With PBEsol on rescaled r2SCAN geometries, we obtain for a free-standing 1.24 nm thick (100) film of CoSi2 (Fm-3m) (9 atomic layers, both faces Si-terminated, with 7.1 F atoms/nm² adsorbed in an ordered layer on the top face, 300 K, current along [011]) (remark: not checked against measurements) a ballistic conductance per width of 12.8 G₀/nm, a ballistic conductance per cross-sectional area of 0.799 ×10¹⁵ S/m², a ratio to the bulk's ballistic conductance per area of 0.994, a ratio to the bulk's conductivity (at the same constant relaxation time) of 0.769 and a ratio to the clean film's ballistic conductance (along the same crystal direction) of 0.927.
With HSE06 on r2SCAN+rVV10 geometries, we obtain for zincblende AlN with 50% In cation substitution (no applied stress, one SQS realization with cell contents Al$_{24}$In$_{24}$N$_{48}$) (remark: this method missed its lab check) a calculated band gap (counting any defect levels) of 2.29 eV.
With PBEsol, we obtain for substitutional P on the Mo site at the 1/2⟨111⟩ 71° mixed dislocation in Mo (Im$\bar{3}$m) (b = 1/2⟨111⟩, ξ ∥ ⟨111⟩, (110) glide plane, defect repeated periodically every 8.1 Å along the line) (remark: the same calculation in r2SCAN missed its lab check in other metals) a binding energy to the dislocation (positive if they attract) of 1.64 eV.
With optB88-vdW//r2SCAN+rVV10, we obtain for the reaction O-H* + RuCpEt(CO)2 → O-Ru(C5H5)(CO)2* + C2H6 (RuCpEt(CO)2 = dicarbonyl(cyclopentadienyl)(ethyl)ruthenium) at a full inhibitor layer of (dimethylamino)trimethylsilane (bound by SiMe3(NMe2) + H* → SiC3H9* + C2H7N; 2.8 per nm²), less one molecule per cell, on amorphous SiO2 with 4.1 OH per nm² (1.45 nm² cell) (remark: not checked against measurements; one patch of a glass that a learned potential made; the slab has a lower form) a reaction energy (from the separated reactants to the adsorbed products) of -0.46 eV and a reaction energy (from the separated reactants to the separated products) of -0.52 eV.
With LAK ΔSCF on r2SCAN geometries, we obtain for a Ga atom (neighbours O at 1.76, 1.83, 1.86 and 1.90 Å; nearest metal Ga at 2.71 Å; 3.0 Å from the defect) at an O vacancy (charge +2; the missing O was bonded to 3 Ga; nearest metals Ga at 2.1 Å, Ga at 2.4 Å, Ga at 3.0 Å, Ga at 3.2 Å and Ga at 3.5 Å) in amorphous Ga2O3 (remark: not checked against measurements; a learned potential made the glass; the structure isn't a minimum in HSE06; includes a lasting rearrangement of the glass; without the cell's charged background, about 0.2 eV higher per unit of positive charge) a core-level Ga 2p binding-energy shift (relative to its element's mean in the defect-free film) of 0.36 eV.
Calculations on a short-circuited Al(001)/PbZr$_{0.5}$Ti$_{0.5}$O$_3$(001)/Al(001) capacitor with a tetragonal P4mm film (17 cation planes thick, ending in PbO, ordered alloy, fcc Al strained to fit the film, abrupt single-domain model) with r2SCAN+rVV10 (remark: not checked against measurements; an electrode reconstructed) yield an out-of-plane electric field in the film (negative if it opposes the polarization) of -2.1 MV/cm.
With HSE06 on r2SCAN geometries, we obtain for an O vacancy (charge +1; the missing O was bonded to 2 In, 1 Ga and 1 Zn; nearest metals In at 2.0 Å, Zn at 2.2 Å, Ga at 2.3 Å, In at 2.8 Å and Zn at 3.2 Å) in amorphous-phase InGaZnO$_4$ (remark: not checked against measurements; a learned potential made the glass; it may ionize in a larger cell; this form is never the stable one in HSE06) a standard deviation of the whole ESR pattern from In, Ga and H hyperfine splittings of 343.5 mT, a standard deviation of the whole ESR pattern from In, Ga and H hyperfine splittings (without the nucleus that adds most) of 11.3 mT and a participation ratio of the spin (as a share of a cell of about 170 atoms) of 0.041.
With harmonic transition-state theory on RPBE//rev-vdW-DF2, we obtain for the elementary step H$_2$O* + * → OH* + H* on Ru(10$\bar{1}$5) a log10 of the forward rate constant in s⁻¹ (200 °C) of 6.8, a log10 of the forward rate constant in s⁻¹ (300 °C) of 7.7, a log10 of the forward rate constant in s⁻¹ (400 °C) of 8.4, a log10 of the backward rate constant in s⁻¹ (300 °C, per site at unit coverages) of 0.9 and a log10 of the reaction probability per collision from the gas (300 °C) of -4.1.
With r2SCAN, we obtain for the recoil ejection of Cl from the surface of initially bare monoclinic HfO2(-111), then modified (added HCl: 3.1 per nm²) (kick along the outward normal to the Cl atom, which has 1 Cl-Hf bond to the surface and is outermost, 1.31 nm² cell at 0 K) (remark: not checked against measurements) a frozen-atom removal energy (to take neutral Cl far away with every atom frozen) of 5.63 eV.
Calculations on the elementary step O$_2$* → 2 O* on CoAl(110) with mixed Al/Co termination with rev-vdW-DF2 (remark: not checked against measurements) yield a reaction energy (each species adsorbed separately) of -4.15 eV.
Calculations on a self-supporting film (orientation (11$\bar{2}$0), thickness 0.44 nm) of WC (P$\bar{6}$m2) (3-layer slab at 300 K, current in the [1$\bar{1}$00] direction) with PBEsol + non-self-consistent spin-orbit coupling on rescaled r2SCAN geometries (remark: not checked against measurements; functionals differ widely on its moments) yield a ballistic conductance per width (Fermi level shifted by -0.2 eV) of 2.40 G₀/nm, a ballistic conductance per width (Fermi level shifted by -0.1 eV) of 2.22 G₀/nm, a ballistic conductance per width (Fermi level shifted by +0.1 eV) of 2.30 G₀/nm and a ballistic conductance per width (Fermi level shifted by +0.2 eV) of 2.48 G₀/nm.
Calculations on the band of the antisymmetric deformation of CH3 bonded to O (mixed with the antisymmetric deformation of CH3 bonded to C; 2 modes per cell) at the reacting site after the step O-H* + Hf(MeCp)2Me(OMe) → O-Hf(MeCp)2(OMe)* + CH4 on hydroxylated (0001) surface of α-Al$_2$O$_3$ at a bridging OH coverage of 15.3 nm⁻² (slab model with a cell area of 1.4 nm²) with rev-vdW-DF2 (remark: not checked against measurements; the product may have lower forms) yield an infrared intensity (per cell, field normal to the surface) of 3.2 km/mol.